Computed values

Na3Ag3W2O6F6 (#148), niobium-for-tungsten substitution by r2SCAN with HSE06 band edges (remark: further charges may be stable) -> transition level above valence band (0/-1) 1.33 eV, transition level below conduction band (0/-1) 2.69 eV
InSiSe3 (#162), silicon vacancy by r2SCAN+rVV10 with HSE06 band edges (remark: further charges may be stable) -> emission width at 300 K (hole capture at charge 0) 0.34 eV
10H-ZnS (#186), fluorine-for-sulfur substitution, 2b site (1/3, 2/3, 0.18), under the growth conditions most favorable for the defect by r2SCAN with HSE06 band edges (remark: further charges may be stable) -> formation energy with Fermi level at valence band top (charge +1) -0.72 eV, formation energy with Fermi level at valence band top (charge -1) 4.46 eV
La3CuSiS7 (#173), (11-20) face, outermost layer La, subsurface LaS, from the bulk band edges by r²SCAN -> electron affinity 2.06 eV